Simulation summary

At the G0W0 with the Bethe-Salpeter equation (from r2SCAN) level, Mg3TeO6 (space group R3) (remark: estimated for the indirect exciton, with the direct one at 5.51 eV) shows a theoretical G0W0+BSE optical gap of 5.37 eV.